CuPt-ordered InP0.5As0.5 (R3m, No. 160), (11-20) surface plane, 4.2-Å-thick slab
functional: r2SCAN meta-GGA
avg. NN distance r_NN: 2.521 angstrom
film thickness (nucleus to nucleus): 2.780 angstrom
min. internuclear distance: 2.487 angstrom

VO2(R), (100) surface plane, 6.9-Å-thick slab
functional: DFT (PBE)
avg. NN distance r_NN: 1.839 angstrom
film thickness (nucleus to nucleus): 6.529 angstrom
min. internuclear distance: 1.785 angstrom